DFT results

formula & case & theory & remark & result \\
\hline
amorphous In-Zn oxide (In:Zn = 1:5) & Zn atom (bonded to 4 O; 2.72 Å from the defect) at an O vacancy (charge 0; the missing O was bonded to 2 In and 2 Zn; nearest metals In at 1.2 Å, Zn at 2.0 Å, In at 2.5 Å, Zn at 2.7 Å and Zn at 3.6 Å) & r²SCAN & such values missed their lab check; a learned potential made the glass & ⁶⁷Zn NMR quadrupolar coupling parameter C_Q -23.4 MHz; η$_{Q}$ 0.39 \\
amorphous Ga-Zn-O with Ga:Zn = 1:5 & Zn atom (bonded to 4 O at 1.94 to 2.08 Å), defect-free, melt-quenched sample 3 & r²SCAN & such values missed their lab check; a learned potential made the glass & ⁶⁷Zn NMR quadrupolar coupling parameter C_Q -19.5 MHz; η$_{Q}$ 0.80 \\
amorphous Ga-Zn-O with Ga:Zn = 1:2 & Zn atom (bonded to 4 O; 3.93 Å from the defect) at an O vacancy with one H 2.4 Å away (charge -1; as H on metal; the missing O was bonded to 1 Ga and 3 Zn; the metals nearest to the vacant site are Zn at 1.6 Å, Ga at 1.8 Å, Zn at 2.0 Å, Zn at 2.5 Å and Zn at 3.5 Å) & r²SCAN & such values missed their lab check; a learned potential made the glass; metals trap two of the electrons, and in HSE06 such forms are almost never as stable as charge +1 & ⁶⁷Zn NMR quadrupolar coupling parameter C_Q 23.7 MHz; η$_{Q}$ 0.10 \\
amorphous Ga-Zn-O with Ga:Zn = 1:1 & Zn atom (bonded to 3 O at 1.88 to 1.93 Å), defect-free, melt-quenched sample 3 & HSE06 on r²SCAN geometries & such values missed their lab check; a learned potential made the glass & ⁶⁷Zn NMR quadrupolar coupling parameter C_Q 53.3 MHz \\
amorphous In-Zn-O with In:Zn = 1:2 & Zn atom (bonded to 4 O; 3.28 Å from the defect) at interstitial H (charge -1; as H on metal; nearest metals Zn at 1.6 Å, Zn at 1.7 Å, In at 2.8 Å, Zn at 2.8 Å and Zn at 3.3 Å) & r²SCAN & such values missed their lab check; a learned potential made the glass; usually not the lowest form at this charge & ⁶⁷Zn NMR quadrupolar coupling parameter C_Q -22.1 MHz; η$_{Q}$ 0.69 \\
amorphous In-Ga-Zn-O (In:Ga:Zn = 1:3:6) & Zn atom (bonded to 4 O; 2.86 Å from the defect) at an O vacancy (charge 0; the missing O was bonded to 1 Ga and 2 Zn; nearest metals Zn at 1.3 Å, Ga at 1.6 Å, Ga at 2.8 Å, Zn at 2.9 Å and Zn at 3.4 Å) & HSE06 on r²SCAN geometries & such values missed their lab check; a learned potential made the glass & ⁶⁷Zn NMR quadrupolar coupling parameter C_Q -21.0 MHz \\
amorphous In-Zn-O with In:Zn = 1:3 & Zn atom (neighbours O at 1.99, 2.03, 2.03 and 2.06 Å; nearest metal Zn at 2.78 Å; 2.34 Å from the defect) at interstitial H (charge +1; as a hydroxyl; nearest metals Zn at 2.3 Å, Zn at 2.4 Å, Zn at 2.5 Å, Zn at 2.8 Å and In at 3.3 Å) & LAK on r²SCAN geometries & such values missed their lab check; a learned potential made the glass; includes a lasting rearrangement of the glass & ⁶⁷Zn NMR quadrupolar coupling parameter C_Q -11.0 MHz; η$_{Q}$ 0.76 \\